DFT results

PbZrSrBaO₆ (Pmm2, #25), cell parameters taken from BaSrTiPbO₆ by HSE03 => computed smallest valence-to-conduction band gap at the same k-point 3.740 eV
ordered In₀.₅Ga₀.₅S (R3m, #160) by optB88-vdW => directionally averaged hole effective mass (harmonic mean) 0.247 m_0, G_VRH 17.48 GPa, aggregate Young's modulus Y (VRH) 44.00 GPa, C11 80.75 GPa, C12 23.49 GPa